With GGA-PBE, we obtain for SnNiCuAu [Pmn2_1, No. 31] (-0.5% uniaxial deformation along [001]) a theoretical energy band gap of 0.00 eV.

Calculations on CoAgO2 [R-3m, No. 166] (+1.5% [0001] uniaxial strain, lateral dimensions fixed) with HSE06 hybrid DFT (remark: doubtful: the step to a band edge, which was taken from another method's bands, may not hold here) yield a theoretical energy band gap of 2.66 eV.

With PBE0@PBE, we obtain for Ag3LiCl2Br2 [P4mm, No. 99] a theoretical energy band gap of 2.89 eV.

Calculations on CdGePAs [R3m, No. 160] (-3% uniaxial deformation along [0001]) with GGA-PBE yield a theoretical energy band gap of 0.00 eV.

Calculations on ScGe2SbS5 [P3m1, No. 156] with PBE0 yield a theoretical energy band gap of 1.72 eV.

Calculations on Ba2CuTeO6 [I4/mmm] with PBE+D4 (remark: doubtful: so small a gap may close between the k-points) yield a theoretical energy band gap of 0.09 eV.

Calculations on eta2-CuAl [C2/m, No. 12] ((100) plane strained biaxially by +2.4%) with PBE+D4 yield a theoretical energy band gap of 0.00 eV. When unstrained CuAl (C2/m) is measured, the band gap is 0 eV (metallic, no gap).

With PBE+D3(BJ), we obtain for AlGaInP3 [P3m1, No. 156] ((0001)-plane biaxial strain: -3%, cell clamped out of plane) a theoretical energy band gap of 1.16 eV.